DFT results

1. Si [Fd-3m], Bi migration by the vacancy mechanism, diamond-cubic, on Si's site, paired with a vacancy of Si, charge -1, unpaired electrons: 2: HSE (remark: If the spin changes on the way, to 0 unpaired electrons, the barrier in r2SCAN could be as low as 1.65 eV; If the spin changes on the way, to 0 unpaired electrons, the barrier in HSE06 could be as low as 1.52 eV) migration barrier (in all three dimensions) 1.90 eV